DFT results

crystal; space group; case; theory; remark; result
diffusion of the pair of substitutional O and a vacancy on N sites along the (11-22) twin boundary in WC-type TaN; -; -; r²SCAN; not checked against measurements; "migration barrier (along [1-100]) 2.74 eV; migration barrier (along [11-2-3]) 2.56 eV; migration barrier in the easiest direction minus the bulk's -1.52 eV; migration barrier in the easiest direction minus the bulk's, plus the segregation energy -4.03 eV"
tantalum aluminum carbide (Ta2AlC); P63/mmc; vacancy-mediated Y diffusion, Y substituting for Al together with an Al vacancy as the initial state, whose lowest-energy solute-vacancy complex places Y on an Ta site; PBEsol on r2SCAN geometries; "not checked against measurements; an upper bound; activation energies built on it missed their lab check"; "migration barrier (within the (001) plane) 1.05 eV; top of the highest hop in which the guest moves (above the lowest guest-vacancy pair) 0.79 eV"
diffusion of the pair of substitutional W and a vacancy on Al sites in bulk L12 Al3Sc; -; -; r²SCAN; not checked against measurements; migration barrier 2.34 eV
diffusion of the pair of substitutional P and a vacancy on Al sites along the Σ5 (310)[001] symmetric tilt grain boundary in CsCl-type RhAl; -; -; RPBE; not checked against measurements; migration barrier (along [001]) 1.43 eV
diffusion of the pair of substitutional Al and a vacancy on Hf sites along the (100) twin boundary in monoclinic HfO2; -; charge -5; GGA-PBEsol; "the same calculation in r2SCAN missed its lab check; no finite-size charge correction"; "migration barrier (along [010]) 3.13 eV; migration barrier (along [001]) 2.80 eV; migration barrier in the easiest direction minus the bulk's -0.17 eV"
V2AlC; P63/mmc; Ga migration by the vacancy mechanism, on Al's site, paired with a vacancy of Al; PBEsol on r2SCAN geometries; "not checked against measurements; activation energies built on it missed their lab check"; "migration barrier (within the (001) plane) 0.79 eV; top of the highest hop in which the guest moves (above the lowest guest-vacancy pair) 0.64 eV"
ruthenium aluminide (RuAl); Pm-3m; vacancy-mediated Zr diffusion, replacing aluminum, with an aluminum-site vacancy as its partner; PBEsol on r2SCAN geometries; "not checked against measurements; a structure wasn't relaxed in its final electronic state; an upper bound; activation energies built on it missed their lab check"; "migration barrier (in all three dimensions) 3.31 eV; top of the highest hop in which the guest moves (above the lowest guest-vacancy pair) 3.17 eV"
tantalum nitride (Ta5N6); P63/mcm; diffusion of interstitial Ru; RPBE on r2SCAN geometries; "not checked against measurements; a lower path may be missing; may be a little too low, as the path may rely on the cell's periodic images"; "migration barrier (within the (001) plane) 2.83 eV; upper bound on the migration barrier (in all three dimensions) 4.25 eV; solution energy at the highest saddle (against bulk Ru) 7.28 eV"
TiSi; Pnma; Nb migration by the vacancy mechanism, on Ti's site, paired with a vacancy of Ti, axes b < c < a; r²SCAN; "not checked against measurements; activation energies built on it missed their lab check"; "migration barrier (along [010]) 3.91 eV; upper bound on the migration barrier (in all three dimensions) 4.39 eV; top of the highest hop in which the guest moves (above the lowest guest-vacancy pair) 3.91 eV"
Ni vacancy on Al-terminated D513 Ni2Al3(10-11); -; most stable bulk-truncated termination; GGA-PBEsol; "the same calculation in r2SCAN missed its lab check on pure metals' adatoms; a lower path may exist"; "migration barrier (across [010]) 1.94 eV; activation energy of diffusion, formation plus migration (across [010], stoichiometric crystal at 300 °C) 2.29 eV"
tantalum diboride (TaB2); P6/mmm; diffusion of interstitial Sb; optB86b-vdW on r2SCAN geometries; not checked against measurements; "migration barrier (within the (001) plane) 1.86 eV; upper bound on the migration barrier (in all three dimensions) 4.46 eV; solution energy at the highest saddle (against bulk Sb) 15.81 eV"
iridium monosilicide (IrSi); Pnma; vacancy-mediated Ag diffusion, at an Ir lattice site with a paired Ir vacancy, cell axes ordered b < a < c; optB86b-vdW on r2SCAN geometries; "not checked against measurements; an upper bound; activation energies built on it missed their lab check"; "migration barrier (along [010]) 2.94 eV; upper bound on the migration barrier (within the (001) plane) 3.19 eV; upper bound on the migration barrier (in all three dimensions) 3.19 eV; top of the highest hop in which the guest moves (above the lowest guest-vacancy pair) 2.41 eV"
titanium tantalum nitride (TiTaN2); I41/amd; diffusion of interstitial In, ordered phase of the alloy; r²SCAN; not checked against measurements; "migration barrier (along [100]) 1.98 eV; migration barrier (in all three dimensions) 2.33 eV; solution energy at the highest saddle (against bulk In) 14.13 eV; energy of the true interstitial above the lowest form, where it takes a host atom's site 0.63 eV; migration barrier as a true interstitial, never resting on a host atom's site 1.87 eV"
hafnium carbide (HfC); Fm-3m; vacancy-mediated Ir diffusion, replacing carbon, with a carbon-site vacancy as its partner; PBEsol on r2SCAN geometries; "not checked against measurements; activation energies built on it missed their lab check"; "migration barrier (in all three dimensions) 3.22 eV; top of the highest hop in which the guest moves (above the lowest guest-vacancy pair) 1.31 eV"
tungsten disilicide (WSi2); I4/mmm; diffusion of interstitial Re; r²SCAN; not checked against measurements; "migration barrier (within the (001) plane) 1.35 eV; migration barrier (in all three dimensions) 2.04 eV"
Si vacancy on the Si termination of C40-phase NbSi2(10-11); -; topmost atoms moved to the most favorable positions found, as-cut periodicity retained; r²SCAN; "this method missed its lab check on pure metals' adatoms; its lowest form is 2 × Si vacancy plus Si adatom; a lower path may exist; this form of the face wouldn't be stable in equilibrium"; "migration barrier (along [010]) 1.17 eV; activation energy of diffusion, formation plus migration (along [010], stoichiometric crystal at 300 °C) 1.36 eV; migration barrier counted from the lowest metastable state on its path (along [010]) 0.98 eV; saddle-point energy relative to the unreconstructed defect (along [010]) 1.00 eV; migration barrier (across [010]) 1.29 eV; activation energy of diffusion, formation plus migration (across [010], stoichiometric crystal at 300 °C) 1.48 eV"
vanadium nitride (VN); P-6m2; vacancy-mediated Nb diffusion, replacing vanadium, with a vanadium-site vacancy as its partner; optB86b-vdW on r2SCAN geometries; "not checked against measurements; activation energies built on it missed their lab check"; "migration barrier (within the (001) plane) 2.99 eV; upper bound on the migration barrier (in all three dimensions) 3.31 eV; top of the highest hop in which the guest moves (above the lowest guest-vacancy pair) 2.97 eV"
diffusion of the pair of substitutional Mg and a vacancy on Ni sites along the Σ5 (310)[001] symmetric tilt grain boundary in CsCl-type NiAl; -; -; r²SCAN; "not checked against measurements; a lower path may exist"; migration barrier (along [001]) 2.23 eV
titanium silicon carbide (Ti3SiC2); P63/mmc; vacancy-mediated Sb diffusion, replacing silicon, with a silicon-site vacancy as its partner; r²SCAN; "not checked against measurements; activation energies built on it missed their lab check"; "migration barrier (within the (001) plane) 0.70 eV; top of the highest hop in which the guest moves (above the lowest guest-vacancy pair) 0.70 eV"
diffusion of the pair of substitutional S and a vacancy on Ni sites along the (011) twin boundary in MnP-type NiSi; -; -; RPBE; "not checked against measurements; a path might leave an antisite behind"; "migration barrier (along [100]) 2.18 eV; migration barrier in the easiest direction minus the bulk's 0.34 eV; migration barrier in the easiest direction minus the bulk's, plus the segregation energy -0.32 eV"
titanium carbide (TiC); Fm-3m; vacancy-mediated Be diffusion, replacing carbon, with a carbon-site vacancy as its partner; RPBE on r2SCAN geometries; "not checked against measurements; activation energies built on it missed their lab check"; "migration barrier (in all three dimensions) 2.03 eV; top of the highest hop in which the guest moves (above the lowest guest-vacancy pair) 1.11 eV"
tungsten (W); Pm-3n; vacancy-mediated Nb diffusion, replacing tungsten, with a tungsten-site vacancy as its partner; r²SCAN; not checked against measurements; "migration barrier (along [100]) 3.29 eV; upper bound on the migration barrier (in all three dimensions) 3.49 eV; top of the highest hop in which the guest moves (above the lowest guest-vacancy pair) 0.97 eV; solute-vacancy binding energy (positive if they attract) 0.17 eV"
molybdenum disilicide (MoSi2); I4/mmm; Si self-interstitial; GGA-PBEsol; the same calculation in r2SCAN missed its lab check on diffusion in compounds; migration barrier (in the basal plane) 0.36 eV
sphalerite (zinc sulfide); -; diffusion of interstitial Cr, path: the lowest for long-range travel, charge +1; HSE; not checked against measurements; "migration barrier 0.53 eV; migration volume (positive if pressure raises the barrier) 4.0 Å³; slope of the migration barrier with tensile biaxial strain in the (001) plane -15 meV/%; slope of the migration barrier with tensile strain under uniaxial stress along [110] (minimum over orientations) -21 meV/%; slope of the migration barrier with tensile strain under uniaxial stress along [110] (maximum over orientations) 5 meV/%"